Computed values

Task: estimate the hybrid DFT (HSE06) result for TlTeS [P1, No. 1].
Answer: volume 32.8 A^3/atom

Task: estimate the BEEF-vdW result for Cd$_6$ZnTe$_7$ [R3m, No. 160] (remark: doubtful: it includes the strain energy of another functional's geometry).
Answer: formation energy per atom -0.43 eV per atom

Task: estimate the r2SCAN+SOC result for W2Ru2CN [Imm2] (on the lattice of Ti2Ru2CN).
Answer: calculated bandgap energy 0.00 eV

Task: estimate the r2SCAN+D3(BJ) result for Al2TeS4 [C2/m] (remark: without LO-TO splitting).
Answer: highest optical phonon frequency at Γ 542 cm⁻¹

Q: What does PET-OMAD-S (machine-learned potential) give for GaAlIn2PAs3 [Pmm2]?
A: The volume is 24.7 A^3/atom.

Q: What does hybrid DFT (HSE06) give for HgSiN$_2$ [I$\bar{4}$2d, No. 122] (on the lattice of CdSiN2)?
A: The calculated min. direct gap is 2.518 eV.

Task: estimate the MACE-MPA-0+D3(BJ) (machine-learned potential) result for MgZnHfTiN4 [P2/m] (+1.2% biaxial strain in the (001) plane).
Answer: volume 10.5 A^3/atom

Task: estimate the DFT-PBEsol result for ZnN$_6$ [C2, No. 5] (-0.8% biaxial strain in the (001) plane).
Answer: static dielectric constant 5.2

Q: What does hybrid DFT (HSE06) give for Tl2AgIrCl6 [P-3m1] (remark: without LO-TO splitting)?
A: The highest optical phonon frequency at Γ is 321 cm⁻¹.

Q: What does DFT-PBEsol give for SrCuIn [C2/m, No. 12] (remark: without LO-TO splitting)?
A: The highest optical phonon frequency at Γ is 158 cm⁻¹.

Q: What does AM05 give for BaSrMgMoO$_6$ [F$\bar{4}$3m, No. 216]?
A: The volume is 12.7 A^3/atom.

Task: estimate the DFT-PBEsol result for SrZnGa [P63/mmc].
Answer: formation energy per atom -0.35 eV per atom